Calculated properties

formula & symmetry & functional & result \\
\hline
orthorhombic BaTlBr$_3$ & #63 & r²SCAN+rVV10 & electron mass (along a) 0.53 m_e; electron mass (along c) 0.64 m_e; electron mass (along b) 0.67 m_e \\
Ti2RuGa2 & P4/mbm & r2SCAN & resistivity times mean free path along worst axis 115 ×10⁻¹⁶ Ω m² \\
hexagonal Sn$_2$In$_2$SrBa & #194 & r2SCAN & shear modulus 24.7 GPa; Young's modulus 60.7 GPa; Poisson ratio 0.23; density 5.79 g/cm³; hydrostatic bulk modulus 35.7 GPa; universal anisotropy index 0.41 \\
trigonal MnMgCs$_2$H$_6$ & #164 & r2SCAN & electron density of states mass 3.1 m_e; effective density of conduction states at 300 K 1.4e+20 per cm³; distance to the next conduction band of its spin 0.46 eV; hole density of states mass 23 m_e; effective density of valence states at 300 K 2.7e+21 per cm³; distance to the next valence band of its spin 0.41 eV \\